At the r2SCAN shifted to the HSE06 gap level, Cs3 O4 Pt1 (space group I4/mmm) shows a theoretical onset above band gap of 0.05 eV, an onset of direct absorption at 10 per μm of 2.35 eV, a direct absorption at 589 nm of 0.79 per μm and an efficiency of an ideal solar cell 0.5 μm thick by direct absorption of 17.1 %.
At the r2SCAN shifted to the HSE06 gap level, Ba₂Si₂O₅(OH)₂·H₂O (space group Fdd2) shows a refractive index at 589 nm (along a) of 1.62, a refractive index at 589 nm (along b) of 1.63 and a refractive index at 589 nm (along c) of 1.62.
At the r²SCAN level, Mo1 Ni14 W1 (space group P4/mmm) shows a magnetisation of 0.21 T and a spin polarisation at Fermi level of -69 %.
At the HSE06 level, huntite-type terbium iron borate (remark: 4f levels left out) shows a theoretical least direct gap of 3.78 eV.
At the r²SCAN level, KNbO₃ (potassium niobate) (space group P4mm) shows a hole mass (in the ab plane) of 1.1 m_e.
According to r²SCAN, Cs3K2AuAs2 (space group R-3m) has a r2SCAN gap without the coupling of 1.54 eV.
According to r2SCAN+U, Cr1 Ge1 O6 V1 (space group P4₂nm) has a quadrupole coupling size (Ge) of 24.5 MHz, a highest NQR line (Ge) of 4.03 MHz, a field gradient Vzz (V) of 1.48 ×10²¹ V/m², a field gradient's asymmetry (V) of 0.86, a quadrupole coupling size (V) of 1.86 MHz and a highest NQR line (V) of 0.366 MHz.
Measurements on BiOF (zavaritskite, P4/nmm) find a density of 9 g/cm³ (synthetic). At the r²SCAN level, BiOF (bismuth oxyfluoride) (space group Pnma) shows a shear modulus of 31.6 GPa, a Young's modulus of 79.0 GPa, a Poisson ratio of 0.25, a density of 9.03 g/cm³, a hydrostatic bulk modulus of 51.3 GPa and a universal anisotropy index of 0.53.
At the r²SCAN level, Cr1 Ge1 Ir1 Mn1 (space group F4̄3m) shows a wavelength (dip in reflectance) of 420 nm and a reflectance (dip in reflectance) of 45 %.
At the r2SCAN+rVV10 level, C₁₂H₁₆N₆O₆ (space group P2₁/c) shows a mean Bader basin volume (C) of 7.9 Å³, a mean Bader basin volume (H) of 6.0 Å³, a mean Bader basin volume (O) of 15.5 Å³ and a mean Bader basin volume (N) of 11.0 Å³.
At the r²SCAN level, Bi1 Na1 O8 Se2 (space group C2/m) shows a volume of 15.6 Å³ per atom.
According to r²SCAN, Sc5Zn2Sb (space group I4/mcm) has a colour CIELAB (L*) of 72, a colour CIELAB (a*) of 4, a colour CIELAB (b*) of 5 and a colour CIELAB (C*) of 6.
At the r2SCAN shifted to the HSE06 gap level, Al1 La1 S3 (space group P2₁/c) shows a refractive index at long wavelengths of 2.40, an electronic permittivity of 5.78, a refractive index at 589 nm of 2.54, a birefringence at long wavelengths of 0.081, a birefringence at 589 nm of 0.086 and an onset of direct absorption at 1 per μm of 2.96 eV.
At the r²SCAN level, Fe4Ir3Pd (space group Pmmm) shows an energy of formation of -0.16 eV per atom.
At the r2SCAN+rVV10 level, Ba1 Li1 Te3 Y1 (space group Cmcm) shows an energy above hull of 0.0 meV/atom, a cohesive energy of 4.36 eV/atom, a density of 5.33 g/cm³ and a formation energy with spin-orbit coupling of -1.739 eV/atom.
According to HSE06, K1 Np1 O6 V1 (space group C2) has a theoretical band gap of 3.64 eV.